Simulation summary

At the anisotropic Eliashberg theory in r2SCAN level, CaSmAl4 [F-43m] shows a T_c (anisotropic Eliashberg, r2SCAN) of 0.5 K.
At the anisotropic Eliashberg theory in r2SCAN level, Sc2SbTe [P6_3/mmc] shows a T_c (anisotropic Eliashberg, r2SCAN) of 0.0 K.
According to anisotropic Eliashberg theory in r2SCAN, YNiC [P42/mmc] has a T_c (anisotropic Eliashberg, r2SCAN) of 0.0 K.
According to anisotropic Eliashberg theory in r2SCAN, RuZn5 [Immm] has a T_c (anisotropic Eliashberg, r2SCAN) of 0.0 K.
According to anisotropic Eliashberg theory in r2SCAN, TiMo7 [P4/mmm] has a T_c (anisotropic Eliashberg, r2SCAN) of 0.0 K.
According to anisotropic Eliashberg theory in r2SCAN, YPdGa2 [Cmcm] has a T_c (anisotropic Eliashberg, r2SCAN) of 0.1 K.
At the anisotropic Eliashberg theory in r2SCAN level, Ca3Cu4Si4 [Immm] shows a T_c (anisotropic Eliashberg, r2SCAN) of 0.5 K.
At the anisotropic Eliashberg theory in r2SCAN level, ThNiAl [P-62m] shows a T_c (anisotropic Eliashberg, r2SCAN) of 0.1 K.
At the anisotropic Eliashberg theory in r2SCAN level, Pd2AgGa [P4/mmm] shows a T_c (anisotropic Eliashberg, r2SCAN) of 0.0 K.
At the anisotropic Eliashberg theory in r2SCAN level, Ho2Sc3Se6 [C2/m] shows a T_c (anisotropic Eliashberg, r2SCAN) of 0.3 K.